DFT results

AlInSi2Sr3 (010) surface in Imm2, 4.8-Å-thick slab by DFT-LDA => density of electronic states g(E) within roughly 0.2 eV on either side of the Fermi level 0.662 states/eV per atom